Simulation summary

CSn7 [P-43m]
functional: HSE06 hybrid DFT
density of states within about 0.2 eV of the Fermi level: 0.177 states/eV per atom

Sc4PSe3 [Pm-3m], +2% biaxial strain in the (111) plane
functional: WC
remark: doubtful
density of states within about 0.2 eV of the Fermi level: 0.481 states/eV per atom

ordered Mg0.2Cd0.4Hg0.4S [Imm2]
functional: r2SCAN+SOC
theoretical smallest direct gap: 0.939 eV

AlGaS4Sr [P4/nbm]
functional: DFT (PBEsol)
hole mass (harmonic mean over directions): 0.871 m_e
shear modulus (Hill average): 23.83 GPa
Young's modulus (Hill average): 59.31 GPa
elastic constant C11: 63.99 GPa
elastic constant C12: 20.62 GPa

chalcopyrite MgSiP2 [I-42d], at 1 GPa
functional: DFT (PBEsol)
remark: without LO-TO splitting
top optical phonon: 488 cm⁻¹

GaHfPt2 [P63/mmc], (11-20) in-plane biaxial strain of +0.75%
functional: DFT (PBEsol)
remark: without LO-TO splitting
top optical phonon: 228 cm⁻¹

fergusonite LuNbO4 [C2/c]
functional: HSE06 hybrid DFT
theoretical band gap: 5.23 eV

Hf2N4RuZr [P4mm]
functional: DFT (PBEsol)
theoretical band gap: 0.00 eV

CoMn [Pm-3m], (110) in-plane biaxial strain of +1.2%
functional: HSE06 hybrid DFT
net moment: 2.85 μB per atom

AsS2Sc3Se4 [Cm]
functional: MACE-MPA-0+D3(BJ) (machine-learned potential)
shear modulus (Hill average): 29.66 GPa
Young's modulus (Hill average): 73.24 GPa
Poisson's ratio (Hill average): 0.235

chalcopyrite GeP2Zn, (110) in-plane biaxial strain of +0.5%
functional: r2SCAN meta-GGA
lowest optical phonon at the zone centre (negative if imaginary): 102.0 cm⁻¹
mean electronic relative permittivity: 10.61
long-wavelength refractive index (mean over directions): 3.257
measured: unstrained GeP2Zn (chalcopyrite, I-42d): electronic permittivity 10.07, refractive index 3.09

HfSnS2Se2 [C2/m]
functional: r2SCAN+rVV10
lowest optical phonon at the zone centre (negative if imaginary): 40.42 cm⁻¹

Cd2HgS3 [P-4m2]
functional: r2SCAN meta-GGA
lowest optical phonon at the zone centre (negative if imaginary): 23.03 cm⁻¹
mean lattice thermal conductivity at 300 K: 1.632 W/(m K)
lattice thermal conductivity across the c axis at 300 K: 2.033 W/(m K)
mean lattice thermal conductivity at 300 K with a single isotope of each element: 1.658 W/(m K)

LaNi2Ti [Amm2], with the lattice vectors of LaScNi2
functional: r2SCAN meta-GGA
mean distance to the nearest neighbour: 2.493 Å
mean distance from the Ti site to its 7 nearest neighbours: 2.787 Å

Cu3HgO2 [P2]
functional: HSE06 hybrid DFT
theoretical band gap: 0.28 eV

In2Al2NAs3 [Amm2]
functional: HSE06 hybrid DFT
remark: without LO-TO splitting
top optical phonon: 598 cm⁻¹